Simulation summary

TM gives NbTaAs2Se2 (C2/c, No. 15) a calculated band gap of 0.00 eV. HSE06 predicts that the (100) face of CuAg3 (P4/nmm, No. 129) (8.5 Å film) has a calculated band gap of 0.00 eV. r2SCAN predicts that the (100) face of CoTa5 (C2/m, No. 12) (4.8 Å film) has a calculated band gap of 0.00 eV. HISS predicts that a thin (11-20)-oriented layer of Ga2In2P3As (about 10 Å thick (on the ordered crystal's own axes)) has a calculated band gap of 2.22 eV. HSE12s gives the (110) surface of V5Cr3 (P4/mmm) (6.1 Å film) a calculated band gap of 0.00 eV. r2SCAN+rVV10 predicts that the (100) face of CrTa5 (Cmmm, No. 65) (9.2 Å film) has a calculated band gap of 0.00 eV. HSEsol gives a thin (110)-oriented layer of Al5Cu (about 9 Å thick ({111} on the underlying cubic axes), with Mg for the outermost Al) a calculated band gap of 0.00 eV. HSE06 gives a thin (101)-oriented layer of Sn4AuIr (about 11 Å thick ({111} on the underlying cubic axes)) a calculated band gap of 0.00 eV.